Simulation summary

According to PBEsol, hexagonal C2GaSnV4 in P-6m2 has a bulk elastic modulus of 181 GPa.
According to WC, B11 CuTi ((100) in-plane biaxial strain of +1.2%) has a theoretical bandgap energy of 0.0 eV.
At the PET-OMAD-S (machine-learned potential) level, orthorhombic CuP3Si2 in Imm2 shows a volume of 18 Å^3/atom.
According to PBEsol, rhombohedral AuCMo2 in R3m has a bulk elastic modulus of 232 GPa.
At the r2SCAN0 level, Zn3SSeTe in Imm2 shows a theoretical bandgap energy of 3.1 eV.
At the r2SCAN level, monoclinic Cu2HgSSe3Ti in Cm (shear strain of +1.5% between the [001] and [010] directions) shows a mean nearest-neighbour distance of 2.369 Å, a minimum distance from S to its nearest neighbors of 2.263 Å and a longest S–X distance (X = first-shell neighbor) of 2.605 Å.
According to PET-OMat-S (machine-learned potential), CdAl4Sb4S in R3m has an elastic tensor component C44 of 22.43 GPa, a Hill-averaged Poisson ratio of 0.276, a longitudinal acoustic velocity (polycrystalline average) of 4.436 km s⁻¹, a polycrystalline transverse sound velocity of 2.469 km s⁻¹ and a Debye temperature from elastic wave velocities of 265.1 K.
At the PBEsol level, fluorite-type F2Hg shows a shear modulus (VRH average) of 13.76 GPa, an isotropic Young's modulus in the Voigt–Reuss–Hill (VRH) scheme of 39.50 GPa, an elastic tensor component C11 of 151.5 GPa, an elastic tensor component C12 of 76.47 GPa, an elastic tensor component C44 of 5.94 GPa and a frequency of the highest optical mode at Γ in the computed cell of 362.4 cm-1.
At the PBEsol level, YSc2InN4 in I4/mmm (+2% uniaxial strain along [110]) shows a volume of 13 Å^3/atom.
At the r2SCAN level, tetragonal GaIn2Zr in I4/mmm (remark: without LO-TO splitting) shows a highest optical phonon frequency at Γ of 191 cm-1.
At the PBEsol level, orthorhombic Al2Ta in Pmmn shows an average DOS within approximately ±0.2 eV of the Fermi level of 0.516 states/eV per atom, a direction-averaged Drude plasma frequency of 5.991 eV and a bulk resistivity × MFP, directional mean of 9.523 10⁻¹⁶ Ω m².
According to HSE06, tetragonal CaHfPt2 in P4/mmm has a theoretical bandgap energy of 0.0 eV.